- amorphous N31H26Si23C20 at 2.621 g/cm³: r²SCAN (remark: a learned potential made the glass) dielectric constant κ (static) 7.331
- glassy Sb–Se (41 at.% Sb and 59 at.% Se): r²SCAN (remark: a learned potential made the glass) dielectric constant κ (static) 28.809
- amorphous Ge39Te33Se28: r²SCAN (remark: a learned potential made the glass) dielectric constant κ (static) 19.979
- glassy Ge–Si–S (28 at.% Ge, 39 at.% Si and 33 at.% S): r²SCAN (remark: a learned potential made the glass) dielectric constant κ (static) 12.510